Simulation summary

ferroelectric orthorhombic ZrO2 (space group Pca21) with 6.25% of the anion sites occupied by S, Zr32O60S4 supercell, cell shape and volume relaxed to zero stress
functional: r2SCAN+rVV10
mean polar shift of the anions from ideal fluorite positions: 0.365 angstrom